DFT results

## unsupported (101) nanosheet comprising 8 cationic layers of orthorhombic Pca21-ZrO₂, polar axis c, with 1 × (O replaced by 2 Cl) on each face per 37 Å² cell, faces named by its polarization as cut
r2SCAN+rVV10 results
remark: not checked against measurements; the film left that phase as it relaxed, and what it became depends on the search
eff. coordination no., cation layer 7 from the positive-polarization side: 6.2
eff. coordination no., cation layer 8 from the positive-polarization side: 5.8

## unsupported (101) nanosheet comprising 8 cationic layers of orthorhombic Pca21-Hf₀.₅Zr₀.₅O₂, polar axis c, Hf and Zr in alternate planes, at -3% biaxial strain, with 1 × (OH⁻ added on the positive face and H⁺ added on the negative face) per 35 Å² cell
r2SCAN+rVV10 results
remark: not checked against measurements
eff. coordination no., cation layer 7 from the positive-polarization side: 6.4
eff. coordination no., cation layer 8 from the positive-polarization side: 5.1